{"formula": "AlZn2La2", "sg": "C2/m", "xc": "r2SCAN", "ħω_p [eV]": 2.20, "Fermi-surface rms average of vF [×10⁵ m/s]": 2.84, "λ × ρ0 [×10⁻¹⁶ Ω m²]": 31.0, "smallest principal plasma frequency [eV]": 2.09, "ħω_p (max) [eV]": 2.34, "ρλ along the most favorable axis [×10⁻¹⁶ Ω m²]": 28.2}
{"formula": "Fe9Nb2La", "sg": "R-3m", "xc": "r2SCAN", "ħω_p [eV]": 2.56, "Fermi-surface rms average of vF [×10⁵ m/s]": 2.22, "λ × ρ0 [×10⁻¹⁶ Ω m²]": 18.2, "smallest principal plasma frequency [eV]": 2.43, "ħω_p (max) [eV]": 2.63, "ρλ along the most favorable axis [×10⁻¹⁶ Ω m²]": 17.6}
{"formula": "MgNb5Ru6", "sg": "Immm", "xc": "r2SCAN", "ħω_p [eV]": 2.67, "Fermi-surface rms average of vF [×10⁵ m/s]": 2.47, "λ × ρ0 [×10⁻¹⁶ Ω m²]": 20.0, "smallest principal plasma frequency [eV]": 2.59, "ħω_p (max) [eV]": 2.72, "ρλ along the most favorable axis [×10⁻¹⁶ Ω m²]": 18.8}
{"formula": "Sr2Ir4Ga3Sn", "sg": "P-4m2", "xc": "r2SCAN", "ħω_p [eV]": 4.16, "Fermi-surface rms average of vF [×10⁵ m/s]": 5.70, "λ × ρ0 [×10⁻¹⁶ Ω m²]": 16.6, "smallest principal plasma frequency [eV]": 2.79, "ħω_p (max) [eV]": 4.69, "ρλ along the most favorable axis [×10⁻¹⁶ Ω m²]": 13.1}
{"formula": "SnAlMg2", "sg": "P21/m", "xc": "r2SCAN", "ħω_p [eV]": 4.55, "Fermi-surface rms average of vF [×10⁵ m/s]": 8.91, "λ × ρ0 [×10⁻¹⁶ Ω m²]": 22.9, "smallest principal plasma frequency [eV]": 3.29, "ħω_p (max) [eV]": 5.28, "ρλ along the most favorable axis [×10⁻¹⁶ Ω m²]": 18.6}
{"formula": "Sc6AuAl5", "sg": "Cmmm", "xc": "r2SCAN", "ħω_p [eV]": 2.84, "Fermi-surface rms average of vF [×10⁵ m/s]": 3.44, "λ × ρ0 [×10⁻¹⁶ Ω m²]": 22.0, "smallest principal plasma frequency [eV]": 2.24, "ħω_p (max) [eV]": 3.28, "ρλ along the most favorable axis [×10⁻¹⁶ Ω m²]": 16.5}
{"formula": "MgY5", "sg": "Cm", "xc": "r2SCAN", "ħω_p [eV]": 1.38, "Fermi-surface rms average of vF [×10⁵ m/s]": 1.50, "λ × ρ0 [×10⁻¹⁶ Ω m²]": 43.8, "smallest principal plasma frequency [eV]": 1.07, "ħω_p (max) [eV]": 1.71, "ρλ along the most favorable axis [×10⁻¹⁶ Ω m²]": 32.5}
{"formula": "Hf4C2BiTe", "sg": "P-6m2", "xc": "r2SCAN", "ħω_p [eV]": 4.46, "Fermi-surface rms average of vF [×10⁵ m/s]": 6.75, "λ × ρ0 [×10⁻¹⁶ Ω m²]": 17.0, "smallest principal plasma frequency [eV]": 2.88, "ħω_p (max) [eV]": 5.06, "ρλ along the most favorable axis [×10⁻¹⁶ Ω m²]": 12.9}
{"formula": "SnNb3O6", "sg": "P63/mcm", "xc": "r2SCAN", "ħω_p [eV]": 2.07, "Fermi-surface rms average of vF [×10⁵ m/s]": 3.08, "λ × ρ0 [×10⁻¹⁶ Ω m²]": 39.6, "smallest principal plasma frequency [eV]": 0.22, "ħω_p (max) [eV]": 2.53, "ρλ along the most favorable axis [×10⁻¹⁶ Ω m²]": 26.5}
{"formula": "Ta2MnTe4", "sg": "C2/m", "xc": "r2SCAN", "ħω_p [eV]": 1.46, "Fermi-surface rms average of vF [×10⁵ m/s]": 2.59, "λ × ρ0 [×10⁻¹⁶ Ω m²]": 64.5, "smallest principal plasma frequency [eV]": 1.05, "ħω_p (max) [eV]": 1.74, "ρλ along the most favorable axis [×10⁻¹⁶ Ω m²]": 47.0}
{"formula": "Pd2CuTe2", "sg": "Ibam", "xc": "r2SCAN", "ħω_p [eV]": 4.38, "Fermi-surface rms average of vF [×10⁵ m/s]": 5.05, "λ × ρ0 [×10⁻¹⁶ Ω m²]": 14.2, "smallest principal plasma frequency [eV]": 3.56, "ħω_p (max) [eV]": 5.39, "ρλ along the most favorable axis [×10⁻¹⁶ Ω m²]": 9.41}
{"formula": "Fe2Zr5", "sg": "C2/c", "xc": "r2SCAN", "ħω_p [eV]": 1.82, "Fermi-surface rms average of vF [×10⁵ m/s]": 1.56, "λ × ρ0 [×10⁻¹⁶ Ω m²]": 25.0, "smallest principal plasma frequency [eV]": 1.43, "ħω_p (max) [eV]": 2.10, "ρλ along the most favorable axis [×10⁻¹⁶ Ω m²]": 19.7}
{"formula": "Ac3TlO3", "sg": "C2/m", "xc": "r²SCAN+rVV10", "ħω_p [eV]": 1.89, "Fermi-surface rms average of vF [×10⁵ m/s]": 3.64, "λ × ρ0 [×10⁻¹⁶ Ω m²]": 67.6, "smallest principal plasma frequency [eV]": 0.51, "ħω_p (max) [eV]": 3.18, "ρλ along the most favorable axis [×10⁻¹⁶ Ω m²]": 25.7}
{"formula": "AlCr3Hf2", "sg": "R-3m", "xc": "r2SCAN", "ħω_p [eV]": 1.60, "Fermi-surface rms average of vF [×10⁵ m/s]": 1.45, "λ × ρ0 [×10⁻¹⁶ Ω m²]": 29.9, "smallest principal plasma frequency [eV]": 1.48, "ħω_p (max) [eV]": 1.81, "ρλ along the most favorable axis [×10⁻¹⁶ Ω m²]": 23.3}
{"formula": "Fe5MoHf6", "sg": "Cmmm", "xc": "r2SCAN", "ħω_p [eV]": 3.84, "Fermi-surface rms average of vF [×10⁵ m/s]": 3.94, "λ × ρ0 [×10⁻¹⁶ Ω m²]": 14.8, "smallest principal plasma frequency [eV]": 3.42, "ħω_p (max) [eV]": 4.33, "ρλ along the most favorable axis [×10⁻¹⁶ Ω m²]": 11.6}
{"formula": "K3Au5Tl", "sg": "Imma", "xc": "r2SCAN", "ħω_p [eV]": 2.53, "Fermi-surface rms average of vF [×10⁵ m/s]": 4.57, "λ × ρ0 [×10⁻¹⁶ Ω m²]": 39.9, "smallest principal plasma frequency [eV]": 2.00, "ħω_p (max) [eV]": 3.13, "ρλ along the most favorable axis [×10⁻¹⁶ Ω m²]": 29.5}
{"formula": "Al4Ni13Y6", "sg": "Im-3m", "xc": "r2SCAN", "ħω_p [eV]": 2.72, "Fermi-surface rms average of vF [×10⁵ m/s]": 3.69, "λ × ρ0 [×10⁻¹⁶ Ω m²]": 25.5}
{"formula": "Nb5RaO8", "sg": "P4/m", "xc": "r2SCAN", "ħω_p [eV]": 2.27, "Fermi-surface rms average of vF [×10⁵ m/s]": 4.35, "λ × ρ0 [×10⁻¹⁶ Ω m²]": 42.9, "smallest principal plasma frequency [eV]": 2.03, "ħω_p (max) [eV]": 2.69, "ρλ along the most favorable axis [×10⁻¹⁶ Ω m²]": 36.3}
{"formula": "Al9Pt3Sr2", "sg": "Cmcm", "xc": "r2SCAN", "ħω_p [eV]": 3.02, "Fermi-surface rms average of vF [×10⁵ m/s]": 6.18, "λ × ρ0 [×10⁻¹⁶ Ω m²]": 35.2, "smallest principal plasma frequency [eV]": 2.03, "ħω_p (max) [eV]": 3.48, "ρλ along the most favorable axis [×10⁻¹⁶ Ω m²]": 27.0}
{"formula": "Ga6RuSr2", "sg": "P-3m1", "xc": "r2SCAN", "ħω_p [eV]": 3.39, "Fermi-surface rms average of vF [×10⁵ m/s]": 5.47, "λ × ρ0 [×10⁻¹⁶ Ω m²]": 25.0, "smallest principal plasma frequency [eV]": 3.19, "ħω_p (max) [eV]": 3.76, "ρλ along the most favorable axis [×10⁻¹⁶ Ω m²]": 20.6}
{"formula": "La4CSe2S", "sg": "P2/m", "xc": "r²SCAN+rVV10", "ħω_p [eV]": 2.82, "Fermi-surface rms average of vF [×10⁵ m/s]": 4.75, "λ × ρ0 [×10⁻¹⁶ Ω m²]": 31.8, "smallest principal plasma frequency [eV]": 2.57, "ħω_p (max) [eV]": 3.13, "ρλ along the most favorable axis [×10⁻¹⁶ Ω m²]": 26.2}
{"formula": "SnGaBa", "sg": "P3m1", "xc": "r2SCAN", "ħω_p [eV]": 3.27, "Fermi-surface rms average of vF [×10⁵ m/s]": 5.42, "λ × ρ0 [×10⁻¹⁶ Ω m²]": 25.8, "smallest principal plasma frequency [eV]": 3.01, "ħω_p (max) [eV]": 3.39, "ρλ along the most favorable axis [×10⁻¹⁶ Ω m²]": 24.4}
{"formula": "CaLaSn4", "sg": "Cmcm", "xc": "r2SCAN", "ħω_p [eV]": 3.22, "Fermi-surface rms average of vF [×10⁵ m/s]": 4.81, "λ × ρ0 [×10⁻¹⁶ Ω m²]": 24.6, "smallest principal plasma frequency [eV]": 2.55, "ħω_p (max) [eV]": 3.81, "ρλ along the most favorable axis [×10⁻¹⁶ Ω m²]": 18.1}
{"formula": "InHg3Ba4", "sg": "I4/mmm", "xc": "r2SCAN", "ħω_p [eV]": 3.68, "Fermi-surface rms average of vF [×10⁵ m/s]": 5.38, "λ × ρ0 [×10⁻¹⁶ Ω m²]": 20.7, "smallest principal plasma frequency [eV]": 3.61, "ħω_p (max) [eV]": 3.71, "ρλ along the most favorable axis [×10⁻¹⁶ Ω m²]": 20.1}
{"formula": "AgPdCa", "sg": "Imma", "xc": "r2SCAN", "ħω_p [eV]": 4.83, "Fermi-surface rms average of vF [×10⁵ m/s]": 7.69, "λ × ρ0 [×10⁻¹⁶ Ω m²]": 16.8, "smallest principal plasma frequency [eV]": 4.48, "ħω_p (max) [eV]": 5.19, "ρλ along the most favorable axis [×10⁻¹⁶ Ω m²]": 15.3}
{"formula": "GaPt2Ba", "sg": "P63/mmc", "xc": "r2SCAN", "ħω_p [eV]": 4.61, "Fermi-surface rms average of vF [×10⁵ m/s]": 7.05, "λ × ρ0 [×10⁻¹⁶ Ω m²]": 17.4, "smallest principal plasma frequency [eV]": 1.92, "ħω_p (max) [eV]": 5.48, "ρλ along the most favorable axis [×10⁻¹⁶ Ω m²]": 12.6}
{"formula": "Fe3Zr2Sc", "sg": "P4/mmm", "xc": "r2SCAN", "ħω_p [eV]": 3.07, "Fermi-surface rms average of vF [×10⁵ m/s]": 2.34, "λ × ρ0 [×10⁻¹⁶ Ω m²]": 14.7, "smallest principal plasma frequency [eV]": 1.52, "ħω_p (max) [eV]": 3.60, "ρλ along the most favorable axis [×10⁻¹⁶ Ω m²]": 10.7}
{"formula": "Ni2Zr2Hf", "sg": "P4/mbm", "xc": "r2SCAN", "ħω_p [eV]": 2.68, "Fermi-surface rms average of vF [×10⁵ m/s]": 2.11, "λ × ρ0 [×10⁻¹⁶ Ω m²]": 15.7, "smallest principal plasma frequency [eV]": 2.15, "ħω_p (max) [eV]": 3.51, "ρλ along the most favorable axis [×10⁻¹⁶ Ω m²]": 9.11}
{"formula": "SnRh5Sc6", "sg": "Immm", "xc": "r2SCAN", "ħω_p [eV]": 3.67, "Fermi-surface rms average of vF [×10⁵ m/s]": 4.89, "λ × ρ0 [×10⁻¹⁶ Ω m²]": 18.8, "smallest principal plasma frequency [eV]": 3.62, "ħω_p (max) [eV]": 3.71, "ρλ along the most favorable axis [×10⁻¹⁶ Ω m²]": 18.3}
{"formula": "CrPtTe4", "sg": "P2/m", "xc": "r²SCAN+rVV10", "ħω_p [eV]": 3.23, "Fermi-surface rms average of vF [×10⁵ m/s]": 5.70, "λ × ρ0 [×10⁻¹⁶ Ω m²]": 28.8, "smallest principal plasma frequency [eV]": 2.48, "ħω_p (max) [eV]": 3.85, "ρλ along the most favorable axis [×10⁻¹⁶ Ω m²]": 20.8}
{"formula": "CoFe14Mn", "sg": "Cmmm", "xc": "r2SCAN", "ħω_p [eV]": 5.53, "Fermi-surface rms average of vF [×10⁵ m/s]": 4.89, "λ × ρ0 [×10⁻¹⁶ Ω m²]": 10.5, "smallest principal plasma frequency [eV]": 5.48, "ħω_p (max) [eV]": 5.59, "ρλ along the most favorable axis [×10⁻¹⁶ Ω m²]": 9.36}
{"formula": "Cu2SeBr3", "sg": "C2/m", "xc": "r²SCAN+rVV10", "ħω_p [eV]": 1.44, "Fermi-surface rms average of vF [×10⁵ m/s]": 2.26, "λ × ρ0 [×10⁻¹⁶ Ω m²]": 60.1, "smallest principal plasma frequency [eV]": 0.51, "ħω_p (max) [eV]": 2.34, "ρλ along the most favorable axis [×10⁻¹⁶ Ω m²]": 23.3}